Calculated properties

Calculations on MgZnGe2O6 [R3] with DFT (PBE) yield a harmonic mean of the directional hole effective masses of 2.253 m_e.